First-principles data

The A-type step on the (111) surface of nickel disilicide (NiSi2) (fluorite structure, unreconstructed, terrace ending in a whole Si-Ni-Si layer, one layer high, from the vicinal (223) surface with terraces 15.4 Å wide, second lowest-energy edge termination in PBEsol at midway chemical potentials, whose least coordinated atom is Si with 5 neighbours, with 1 more Si atom per period than the crystal and its terraces would have) was studied in DFT (PBEsol) (remark: the same calculation in r2SCAN+rVV10 missed its lab check), where its step formation energy per period (chemical potentials midway between the pure elements' limits) equals 941 meV, its step formation energy per length (chemical potentials midway between the pure elements' limits) equals 246.8 meV/Å, its step formation energy per period (Ni-rich, at pure Ni's chemical potential) equals 1279 meV and its step formation energy per period (Si-rich, at pure Si's chemical potential) equals 603 meV. The open step along [11-2] on the (111) surface of CoSi2 (fluorite structure, unreconstructed, terrace ending in a whole Si-Co-Si layer, one layer high, from the vicinal (153) surface with terraces 5.6 Å wide, second lowest-energy edge termination in PBEsol at midway chemical potentials, whose least coordinated atom is Si with 5 neighbours, stoichiometric) was studied in LDA on rescaled PBEsol geometries (remark: the same calculation in r2SCAN+rVV10 missed its lab check), where its step formation energy per period equals 2006 meV and its step formation energy per length equals 309.8 meV/Å.